PET-OMat-S (machine-learned potential) run on ZrVC2 (C2/m), +1.6% uniaxial strain along [100] finished: strain energy per atom = 2.945 meV/atom, axial stress under uniaxial loading (tensile positive) = 5.309 GPa
SevenNet-l3i5 (machine-learned potential) run on GaAl3As4 (P2/m), -1% biaxial strain in the (100) plane finished: strain energy per atom = 0.895 meV/atom, half-trace of the in-plane stress tensor (compression negative) = -0.757 GPa